Calculated properties

| Compound | Space group | Functional | Remark | Result |
|---|---|---|---|---|
| Nb$_6$V$_4$CrFe | C2/m | HSE06 | - | electronic density of states near the Fermi level (within about 0.4 eV) 0.818 states/eV per atom; highest Gamma-point phonon wavenumber of the calculated cell 283.3 cm-1 |
| HfTi3N2 | Imma | vdW-DF3-opt2 | - | electronic density of states near the Fermi level (within about 0.4 eV) 0.506 states/eV per atom |
| Fe2NiZnC | P4/mmm | PBEsol | - | electronic density of states near the Fermi level (within about 0.4 eV) 0.820 states/eV per atom; spin polarization around the Fermi energy -41.84 %; highest Gamma-point phonon wavenumber of the calculated cell 808.8 cm-1; highest spin moment of any atom 1.269 Bohr magnetons; excess enthalpy over a mechanical mixture of Pm$\bar{3}$m Fe$_3$ZnC and Pm$\bar{3}$m Ni$_3$ZnC 14.92 meV/atom |
| Ti$_3$PtS$_3$Se$_5$ | P3m1 | vdW-DF2 | - | electronic density of states near the Fermi level (within about 0.4 eV) 0.412 states/eV per atom |
| MgSc2ZrO | P4/mmm | AM05 | - | electronic density of states near the Fermi level (within about 0.4 eV) 0.647 states/eV per atom |
| Fe$_8$Co$_2$InSn | I4/mmm | HSEsol | - | electronic density of states near the Fermi level (within about 0.4 eV) 0.401 states/eV per atom; spin polarization around the Fermi energy -40.16 %; highest spin moment of any atom 3.158 Bohr magnetons |
| Zr$_4$Ta | P$\bar{1}$ | r²SCAN | - | electronic density of states near the Fermi level (within about 0.4 eV) 1.557 states/eV per atom; highest Gamma-point phonon wavenumber of the calculated cell 164.2 cm-1 |
| WNbSi$_4$ | P4/nmm | LDA | - | electronic density of states near the Fermi level (within about 0.4 eV) 0.234 states/eV per atom |
| LaMg$_2$As$_2$ | C2/m | LAK | - | electronic density of states near the Fermi level (within about 0.4 eV) 0.331 states/eV per atom |
| AgSbSe$_3$ | Cmcm | r2SCAN+D4+SOC | - | electronic density of states near the Fermi level (within about 0.4 eV) 0.213 states/eV per atom |
| Hf$_2$ZrC | C2/m | LDA | - | electronic density of states near the Fermi level (within about 0.4 eV) 0.853 states/eV per atom |
| Cu2HgSnTe2Se2 | Fmm2 | r2SCAN+SOC | - | electronic density of states near the Fermi level (within about 0.4 eV) 0.133 states/eV per atom; excess enthalpy over a mechanical mixture of I$\bar{4}$2m Cu$_2$HgSnTe$_4$ and I$\bar{4}$2m Cu$_2$HgSnSe$_4$ 16.66 meV/atom |
| WNi$_3$Mg$_2$ | P4/mmm | optB88-vdW | - | electronic density of states near the Fermi level (within about 0.4 eV) 0.582 states/eV per atom |
| STe2 | Fmmm | rVV10 | doubtful | electronic density of states near the Fermi level (within about 0.4 eV) 0.530 states/eV per atom |
| AlB2-type HfB$_2$ | P6/mmm | PBEsol | - | electronic density of states near the Fermi level (within about 0.4 eV) 0.101 states/eV per atom; orientationally averaged unscreened plasma frequency 4.736 eV; intraband plasma frequency ω$_p$ (E ∥ ab) 4.816 eV; Drude plasma frequency for light polarized along c 4.572 eV; direction-averaged resistivity scaling figure of merit (ρ$_{0λ}$) 21.61 10⁻¹⁶ Ω m²; resistivity–mean free path product in the basal plane 20.90 10⁻¹⁶ Ω m² |
| ZrV$_5$Ga$_2$N$_2$ | Amm2 | optPBE-vdW | - | electronic density of states near the Fermi level (within about 0.4 eV) 0.847 states/eV per atom; excess enthalpy over a mechanical mixture of Cmcm Zr$_3$GaN and Cmcm V$_3$GaN 49.37 meV/atom |